First-principles data

DFT (LDA) predicts that ordered AgCl0.5Br0.5 (space group P3m1) has a theoretical band gap of 0.84 eV.